Computed values

According to r2SCAN molecular dynamics, the recoil ejection of HfF2 from the surface of fluorinated monoclinic HfO₂(001) with a bridging-F coverage of 7.6 nm⁻² (single trajectory, E_recoil = 15.49 eV, HfF₂ with its bridging ligands kicked collectively along the outward normal, 4 Hf–O + 2 F–Hf bonds to the surface, Hf depth 1.13 Å below the top atom, cell area 1.06 nm², 0 K, leaving fragment = kicked atoms + ligands still attached − any lost) (remark: may be off, as the trajectory didn't conserve energy well) has a magnetic moment within the departing fragment's atomic spheres at 171.31 fs of 0.00 μ_B, a magnetic moment within the departing fragment's atomic spheres at 219.21 fs of 0.00 μ_B and a magnetic moment within the departing fragment's atomic spheres at 284.89 fs of 0.00 μ_B.